Computed values

[DFT-r2SCAN] HfSiO4 (I41/amd), Si on Hf's site next to Si on Hf's site, charge +3, C1 symmetry, local vibrational mode: the 2nd highest of 4 found about its light atoms, in a phonon gap (remark: its lab check passed, but had no case like this; further local modes may be missing): vibrational isotope shift Δν in the harmonic approximation with both Si atoms of the complex changed from ²⁸Si to ³⁰Si = -5.0 cm⁻¹
[DFT-r2SCAN] wurtzite GaN (P63mc), interstitial N next to interstitial N, charge 0, C1 symmetry, local vibrational mode: the 7th highest of 7 found about its light atoms, mostly of atoms other than the defect's N and N, in a phonon gap (remark: its lab check passed, but had no case like this): harmonic wavenumber shift Δν for double ¹⁵N-for-¹⁴N substitution of the defect's two nitrogen atoms = -0.4 cm⁻¹, change in harmonic vibrational wavenumber when one ¹⁴N lying 1.36 Å from the defect's nitrogen is replaced by ¹⁵N = -4.4 cm⁻¹